1. Mg2PdZn2 (space group C2/c, monoclinic): DFT (r2SCAN) absolute value of the nuclear quadrupole coupling constant of palladium 52.3 MHz, highest NQR transition frequency for Pd 14.3 MHz, principal EFG component Vzz at the Zn site 5.70 ×10²¹ V/m², η of the EFG at Zn 0.38, absolute value of the nuclear quadrupole coupling constant of zinc 16.8 MHz, highest NQR transition frequency for Zn 4.91 MHz
2. Co3Al3Si4 (space group Im-3m, cubic): DFT (r2SCAN) absolute value of the nuclear quadrupole coupling constant of aluminum 21.0 MHz, highest NQR transition frequency for Al 6.31 MHz, principal EFG component Vzz at the Si site 2.44 ×10²¹ V/m², η of the EFG at Si 0.00
3. Sc2GeS (space group R-3m, rhombohedral): DFT (r2SCAN) absolute value of the nuclear quadrupole coupling constant of germanium 13.2 MHz, highest NQR transition frequency for Ge 2.20 MHz, principal EFG component Vzz at the S site -1.22 ×10²¹ V/m², η of the EFG at S 0.00, absolute value of the nuclear quadrupole coupling constant of sulfur 2.05 MHz, highest NQR transition frequency for S 1.03 MHz
4. C4H8ClN3O (space group P21/c): r2SCAN+rVV10 absolute value of the nuclear quadrupole coupling constant of chlorine 5.47 MHz, highest NQR transition frequency for Cl 3.13 MHz
5. Cu2MnSiTe4 (space group I-42m): r2SCAN+rVV10 absolute value of the nuclear quadrupole coupling constant of manganese 18.4 MHz, highest NQR transition frequency for Mn 5.51 MHz, principal EFG component Vzz at the Si site 0.081 ×10²¹ V/m², η of the EFG at Si 0.31, principal EFG component Vzz at the Te site 41.6 ×10²¹ V/m², η of the EFG at Te 0.05
6. Pd3Zn3Si (space group R-3m, rhombohedral): DFT (r2SCAN) absolute value of the nuclear quadrupole coupling constant of zinc 19.9 MHz, highest NQR transition frequency for Zn 5.74 MHz, principal EFG component Vzz at the Si site 2.65 ×10²¹ V/m², η of the EFG at Si 0.00
7. Y2CoSb (space group P2_1/m, monoclinic): DFT (r2SCAN) absolute value of the nuclear quadrupole coupling constant of antimony 26.3 MHz, highest NQR transition frequency for Sb 7.79 MHz
8. LiAsF6·3H2O (space group P6_3mc, hexagonal): r2SCAN+rVV10 absolute value of the nuclear quadrupole coupling constant of hydrogen 0.287 MHz, highest NQR transition frequency for H 0.223 MHz, principal EFG component Vzz at the As site 0.21 ×10²¹ V/m², η of the EFG at As 0.00, absolute value of the nuclear quadrupole coupling constant of arsenic 1.60 MHz, highest NQR transition frequency for As 0.800 MHz